Computed values

Task: estimate the HSE06 hybrid DFT result for orthorhombic Pca2_1 HfO2 with La and Gd on 6.25% and 6.25% of the cation sites and compensating V_O on 3.12% of the O sites (zero stress, single Hf28La2Gd2O62 SQS, single domain, axis 1 ∥ long axis, axis 3 ∥ P (fluorite reference)) (remark: not checked against measurements; the polar phase is strongly distorted).
Answer: piezoelectric coefficient d33 -0.8 pm/V, piezoelectric coefficient d31 0.1 pm/V, piezoelectric coefficient d32 -2.0 pm/V, piezoelectric coefficient d15 0.5 pm/V, piezoelectric coefficient d24 10.8 pm/V and effective d33,f of a film clamped by its substrate, along c -1.48 pm/V

Task: estimate the r2SCAN+rVV10 result for wurtzite AlN co-doped with Zn (12.5% of cation sites) and Ti (12.5% of cation sites) (fully relaxed, single Al36Zn6Ti6N48 SQS, single domain) (remark: this method missed its lab check).
Answer: piezoelectric coefficient d33 8.3 pm/V, piezoelectric coefficient d31 -3.2 pm/V, piezoelectric coefficient d15 -2.4 pm/V and effective d33,f of a film clamped by its substrate, along c 5.77 pm/V

Task: estimate the HSE06 hybrid DFT result for polar orthorhombic (Pca21) ZrO2 with Y on 6.25% of the cation sites, Ti on 3.12% of the cation sites and compensating vacancies on 1.56% of the O sites (stress-free, one quasi-random Zr29Y2TiO63 cell, single domain, axis 1 the long one and 3 along the polarization as counted from fluorite) (remark: not checked against measurements; uncertain, as one strain is very soft; functionals disagree widely).
Answer: piezoelectric coefficient d33 -40.5 pm/V

Q: What does r2SCAN meta-GGA give for wurtzite GaN co-doped with Ca (4.17% of cation sites) and Ta (2.08% of cation sites) (fully relaxed, single Ga45Ca2TaN48 SQS, single domain) (remark: the same calculation in r2SCAN+rVV10 missed its lab check)?
A: The piezoelectric coefficient d33 is 3.2 pm/V, the piezoelectric coefficient d31 is -1.6 pm/V, the piezoelectric coefficient d15 is -3.2 pm/V and the effective d33,f of a film clamped by its substrate, along c is 2.27 pm/V.

Q: What does DFT-LDA give for Mg-doped wurtzite BeO with Mg on 50% of cation sites (fully relaxed, single Be24Mg24O48 SQS, single domain) (remark: not checked against measurements)?
A: The piezoelectric coefficient d33 is 25.6 pm/V, the piezoelectric coefficient d31 is -10.6 pm/V, the piezoelectric coefficient d15 is -3.0 pm/V and the effective d33,f of a film clamped by its substrate, along c is 12.16 pm/V.

Q: What does DFT-LDA give for wurtzite AlN with Lu on 50% of the cation sites (stress-free, one quasi-random Al24Lu24N48 cell, single domain) (remark: the same calculation in r2SCAN+rVV10 missed its lab check)?
A: The piezoelectric coefficient d33 is 53.0 pm/V, the piezoelectric coefficient d31 is -20.1 pm/V, the piezoelectric coefficient d15 is -2.1 pm/V and the effective d33,f of a film clamped by its substrate, along c is 18.82 pm/V.

Q: What does r2SCAN+rVV10 give for wurtzite Al0.67Sc0.33N with Be on 4.17% of the cation sites and O on 4.17% of the anion sites (fully relaxed, single Al30Sc16Be2N46O2 SQS, single domain) (remark: this method missed its lab check)?
A: The piezoelectric coefficient d33 is 23.0 pm/V, the piezoelectric coefficient d31 is -8.2 pm/V, the piezoelectric coefficient d15 is -2.2 pm/V and the effective d33,f of a film clamped by its substrate, along c is 12.88 pm/V.

Q: What does r2SCAN meta-GGA give for the polar Pca2₁ phase of Hf0.5Zr0.5O2 with 3.12 cat.% Mg and 3.12 cat.% W (zero stress, single Hf15Zr15MgWO64 SQS, single domain, axis 1 ∥ long axis, axis 3 ∥ P (fluorite reference)) (remark: not checked against measurements)?
A: The piezoelectric coefficient d33 is -1.9 pm/V, the piezoelectric coefficient d31 is -6.5 pm/V, the piezoelectric coefficient d32 is -2.0 pm/V, the piezoelectric coefficient d15 is -5.0 pm/V, the piezoelectric coefficient d24 is 7.4 pm/V and the effective d33,f of a film clamped by its substrate, along c is -4.08 pm/V.

Q: What does r2SCAN meta-GGA give for wurtzite AlN co-doped with Zn (25% of cation sites) and Sn (25% of cation sites) (fully relaxed, single Al24Zn12Sn12N48 SQS, single domain) (remark: the same calculation in r2SCAN+rVV10 missed its lab check)?
A: The piezoelectric coefficient d33 is 5.6 pm/V, the piezoelectric coefficient d31 is -2.5 pm/V, the piezoelectric coefficient d15 is -4.4 pm/V and the effective d33,f of a film clamped by its substrate, along c is 4.08 pm/V.

Task: estimate the r2SCAN+rVV10 result for orthorhombic Pca2_1 Hf0.5Zr0.5O2 with Y and Ce on 12.5% and 6.25% of the cation sites and compensating V_O on 3.12% of the O sites (zero stress, single Hf13Zr13Y4Ce2O62 SQS, single domain, axis 1 ∥ long axis, axis 3 ∥ P (fluorite reference)) (remark: not checked against measurements; the polar phase is strongly distorted; a more distorted form of the stress-free polar phase is lower; functionals disagree widely).
Answer: piezoelectric coefficient d33 -1.6 pm/V and effective d33,f of a film clamped by its substrate, along c -1.40 pm/V

Task: estimate the DFT (PBEsol) result for Te-doped polar orthorhombic ZrO2 (Pca2₁) with Te on 6.25% of cation sites (zero stress, single Zr30Te2O64 SQS, single domain, axis 1 ∥ long axis, axis 3 ∥ P (fluorite reference)) (remark: not checked against measurements).
Answer: piezoelectric coefficient d33 -1.5 pm/V, piezoelectric coefficient d31 -2.9 pm/V, piezoelectric coefficient d32 -2.5 pm/V, piezoelectric coefficient d15 -3.4 pm/V, piezoelectric coefficient d24 8.9 pm/V and effective d33,f of a film clamped by its substrate, along c -3.36 pm/V

Task: estimate the r2SCAN+rVV10 result for orthorhombic Pca2_1 Hf0.5Zr0.5O2 with Al and Sc on 6.25% and 6.25% of the cation sites and compensating V_O on 3.12% of the O sites (zero stress, single Hf14Zr14Al2Sc2O62 SQS, single domain, axis 1 ∥ long axis, axis 3 ∥ P (fluorite reference)) (remark: not checked against measurements; a more distorted form of the stress-free polar phase is lower; uncertain, as one strain is very soft).
Answer: piezoelectric coefficient d33 -5.2 pm/V, piezoelectric coefficient d31 -5.6 pm/V, piezoelectric coefficient d32 -2.5 pm/V, piezoelectric coefficient d15 -10.2 pm/V and piezoelectric coefficient d24 16.3 pm/V

Q: What does DFT (PBEsol) give for Ge-doped polar orthorhombic Hf0.5Zr0.5O2 (Pca2₁) with Ge on 3.12% of cation sites (zero stress, single Zr16Hf15GeO64 SQS, single domain, axis 1 ∥ long axis, axis 3 ∥ P (fluorite reference)) (remark: not checked against measurements)?
A: The piezoelectric coefficient d33 is -2.2 pm/V, the piezoelectric coefficient d31 is -3.5 pm/V, the piezoelectric coefficient d32 is -2.3 pm/V, the piezoelectric coefficient d15 is -3.7 pm/V, the piezoelectric coefficient d24 is 9.5 pm/V and the effective d33,f of a film clamped by its substrate, along c is -4.02 pm/V.

Q: What does r2SCAN meta-GGA give for Pca2₁ HfO2 with 18.8% La on cation sites, compensated by vacancies on 4.69% of O sites (zero stress, single Hf26La6O61 SQS, single domain, axis 1 ∥ long axis, axis 3 ∥ P (fluorite reference)) (remark: not checked against measurements; the polar phase is strongly distorted)?
A: The piezoelectric coefficient d33 is -1.4 pm/V, the piezoelectric coefficient d31 is -3.0 pm/V, the piezoelectric coefficient d32 is -0.9 pm/V, the piezoelectric coefficient d15 is 0.8 pm/V, the piezoelectric coefficient d24 is 4.6 pm/V and the effective d33,f of a film clamped by its substrate, along c is -2.65 pm/V.

Q: What does HSE06 hybrid DFT give for ferroelectric Pca21-phase Hf0.75Zr0.25O2 with uncompensated V_O (1.56% of O sites) (zero stress, single Hf24Zr8O63 SQS, single domain, axis 1 ∥ long axis, axis 3 ∥ P (fluorite reference)) (remark: not checked against measurements)?
A: The piezoelectric coefficient d33 is -2.2 pm/V, the piezoelectric coefficient d31 is -3.5 pm/V, the piezoelectric coefficient d32 is -1.7 pm/V, the piezoelectric coefficient d15 is -3.2 pm/V, the piezoelectric coefficient d24 is 5.8 pm/V and the effective d33,f of a film clamped by its substrate, along c is -3.66 pm/V.

Q: What does r2SCAN+rVV10 give for wurtzite AlN co-doped with Zn (16.7% of cation sites) and Hf (16.7% of cation sites) (fully relaxed, single Al32Zn8Hf8N48 SQS, single domain) (remark: this method missed its lab check)?
A: The piezoelectric coefficient d33 is 12.4 pm/V, the piezoelectric coefficient d31 is -4.7 pm/V, the piezoelectric coefficient d15 is -3.2 pm/V and the effective d33,f of a film clamped by its substrate, along c is 7.95 pm/V.

Q: What does HSE06 hybrid DFT give for wurtzite AlN co-doped with Zn (16.7% of cation sites) and Zr (16.7% of cation sites) (fully relaxed, single Al32Zn8Zr8N48 SQS, single domain) (remark: the same calculation in r2SCAN+rVV10 missed its lab check)?
A: The piezoelectric coefficient d33 is 12.6 pm/V, the piezoelectric coefficient d31 is -4.8 pm/V, the piezoelectric coefficient d15 is -3.2 pm/V and the effective d33,f of a film clamped by its substrate, along c is 8.11 pm/V.

Q: What does DFT-LDA give for wurtzite AlN co-doped with Mg (8.33% of cation sites) and Zr (8.33% of cation sites) (fully relaxed, single Al40Mg4Zr4N48 SQS, single domain) (remark: the same calculation in r2SCAN+rVV10 missed its lab check)?
A: The piezoelectric coefficient d33 is 10.8 pm/V, the piezoelectric coefficient d31 is -4.2 pm/V, the piezoelectric coefficient d15 is -3.6 pm/V and the effective d33,f of a film clamped by its substrate, along c is 7.27 pm/V.

Q: What does HSE06 hybrid DFT give for orthorhombic Pca2_1 ZrO2:La (6.25% of cation sites) with compensating vacancies on 1.56% and additional uncompensated vacancies on 1.56% of the O sites (zero stress, single Zr30La2O62 SQS, single domain, axis 1 ∥ long axis, axis 3 ∥ P (fluorite reference)) (remark: not checked against measurements)?
A: The piezoelectric coefficient d33 is -2.2 pm/V, the piezoelectric coefficient d31 is -4.5 pm/V, the piezoelectric coefficient d32 is -3.0 pm/V, the piezoelectric coefficient d15 is -5.6 pm/V, the piezoelectric coefficient d24 is 6.8 pm/V and the effective d33,f of a film clamped by its substrate, along c is -4.33 pm/V.

Q: What does r2SCAN+rVV10 give for BeO in the B4 (wurtzite) structure (stress-free, single domain) (remark: not checked against measurements)?
A: The piezoelectric coefficient d33 is 0.7 pm/V, the piezoelectric coefficient d31 is -0.4 pm/V, the piezoelectric coefficient d15 is -0.4 pm/V and the effective d33,f of a film clamped by its substrate, along c is 0.56 pm/V.

Q: What does r2SCAN meta-GGA give for In-doped wurtzite AlN with In on 16.7% of cation sites (fully relaxed, single Al40In8N48 SQS, single domain) (remark: the same calculation in r2SCAN+rVV10 missed its lab check)?
A: The piezoelectric coefficient d33 is 4.9 pm/V, the piezoelectric coefficient d31 is -2.2 pm/V, the piezoelectric coefficient d15 is -3.2 pm/V and the effective d33,f of a film clamped by its substrate, along c is 3.67 pm/V.

Q: What does DFT-LDA give for polar orthorhombic (Pca21) ZrO2 with Ga on 6.25% of the cation sites and F on 3.12% of the anion sites (stress-free, one quasi-random Zr30Ga2O62F2 cell, single domain, axis 1 the long one and 3 along the polarization as counted from fluorite) (remark: not checked against measurements)?
A: The piezoelectric coefficient d33 is -3.1 pm/V, the piezoelectric coefficient d31 is -2.3 pm/V, the piezoelectric coefficient d32 is -2.7 pm/V, the piezoelectric coefficient d15 is -4.9 pm/V, the piezoelectric coefficient d24 is 11.0 pm/V and the effective d33,f of a film clamped by its substrate, along c is -4.77 pm/V.

Task: estimate the r2SCAN meta-GGA result for Pca2₁ Hf0.5Zr0.5O2 with 18.8% Sc on cation sites, compensated by vacancies on 4.69% of O sites (zero stress, single Hf13Zr13Sc6O61 SQS, single domain, axis 1 ∥ long axis, axis 3 ∥ P (fluorite reference)) (remark: not checked against measurements; the polar phase is strongly distorted; a more distorted form of the stress-free polar phase is lower; uncertain, as one strain is very soft; functionals disagree widely).
Answer: piezoelectric coefficient d33 1.8 pm/V

Task: estimate the HSE06 hybrid DFT result for Y-doped wurtzite Ga0.75Sc0.25N with Y on 2.08% of cation sites (fully relaxed, single Ga35Sc12YN48 SQS, single domain) (remark: the same calculation in r2SCAN+rVV10 missed its lab check).
Answer: piezoelectric coefficient d33 9.1 pm/V, piezoelectric coefficient d31 -3.6 pm/V, piezoelectric coefficient d15 -3.3 pm/V and effective d33,f of a film clamped by its substrate, along c 5.84 pm/V

Task: estimate the DFT (PBEsol) result for polar orthorhombic (Pca21) Hf0.5Zr0.5O2 with Si on 9.38% of the cation sites (stress-free, one quasi-random Zr15Hf14Si3O64 cell, single domain, axis 1 the long one and 3 along the polarization as counted from fluorite) (remark: not checked against measurements; uncertain, as one strain is very soft; functionals disagree widely).
Answer: piezoelectric coefficient d33 -10.2 pm/V

Q: What does r2SCAN+rVV10 give for Ge-doped polar orthorhombic Hf0.5Zr0.5O2 (Pca2₁) with Ge on 9.38% of cation sites (zero stress, single Zr15Hf14Ge3O64 SQS, single domain, axis 1 ∥ long axis, axis 3 ∥ P (fluorite reference)) (remark: not checked against measurements; uncertain, as one strain is very soft)?
A: The piezoelectric coefficient d33 is -2.8 pm/V, the piezoelectric coefficient d31 is -7.7 pm/V, the piezoelectric coefficient d32 is -1.5 pm/V, the piezoelectric coefficient d15 is -9.8 pm/V and the piezoelectric coefficient d24 is 13.9 pm/V.

Q: What does DFT (PBEsol) give for wurtzite GaN with Ca on 8.33% of the cation sites and Sn on 8.33% of the cation sites (stress-free, one quasi-random Ga40Ca4Sn4N48 cell, single domain) (remark: the same calculation in r2SCAN+rVV10 missed its lab check)?
A: The piezoelectric coefficient d33 is 4.7 pm/V, the piezoelectric coefficient d31 is -2.3 pm/V, the piezoelectric coefficient d15 is -4.5 pm/V and the effective d33,f of a film clamped by its substrate, along c is 3.29 pm/V.

Task: estimate the DFT (PBEsol) result for Be-doped wurtzite ZnO with Be on 16.7% of cation sites (fully relaxed, single Zn40Be8O48 SQS, single domain) (remark: the same calculation in r2SCAN+rVV10 missed its lab check).
Answer: piezoelectric coefficient d33 9.0 pm/V, piezoelectric coefficient d31 -4.6 pm/V, piezoelectric coefficient d15 -10.1 pm/V and effective d33,f of a film clamped by its substrate, along c 4.77 pm/V

Task: estimate the DFT (PBEsol) result for wurtzite AlN co-doped with Be (25% of cation sites) and Ge (25% of cation sites) (fully relaxed, single Al24Be12Ge12N48 SQS, single domain) (remark: the same calculation in r2SCAN+rVV10 missed its lab check).
Answer: piezoelectric coefficient d33 3.5 pm/V, piezoelectric coefficient d31 -1.5 pm/V, piezoelectric coefficient d15 -2.2 pm/V and effective d33,f of a film clamped by its substrate, along c 2.78 pm/V

Task: estimate the r2SCAN meta-GGA result for the polar Pca2₁ phase of HfO2 with 6.25 cat.% Y and 6.25 cat.% Nb (zero stress, single Hf28Y2Nb2O64 SQS, single domain, axis 1 ∥ long axis, axis 3 ∥ P (fluorite reference)) (remark: not checked against measurements).
Answer: piezoelectric coefficient d33 -1.6 pm/V, piezoelectric coefficient d31 -4.5 pm/V, piezoelectric coefficient d32 -1.8 pm/V, piezoelectric coefficient d15 -3.5 pm/V, piezoelectric coefficient d24 7.4 pm/V and effective d33,f of a film clamped by its substrate, along c -3.41 pm/V

Q: What does r2SCAN meta-GGA give for B-doped wurtzite AlN with B on 16.7% of cation sites (fully relaxed, single Al40B8N48 SQS, single domain) (remark: the same calculation in r2SCAN+rVV10 missed its lab check)?
A: The piezoelectric coefficient d33 is 3.6 pm/V, the piezoelectric coefficient d31 is -1.5 pm/V, the piezoelectric coefficient d15 is -0.8 pm/V and the effective d33,f of a film clamped by its substrate, along c is 2.76 pm/V.

Q: What does r2SCAN meta-GGA give for polar orthorhombic (Pca21) ZrO2 with Gd on 6.25% of the cation sites, Si on 3.12% of the cation sites and compensating vacancies on 1.56% of the O sites (stress-free, one quasi-random Zr29Gd2SiO63 cell, single domain, axis 1 the long one and 3 along the polarization as counted from fluorite) (remark: not checked against measurements; functionals disagree widely)?
A: The piezoelectric coefficient d33 is 0.0 pm/V and the effective d33,f of a film clamped by its substrate, along c is -1.05 pm/V.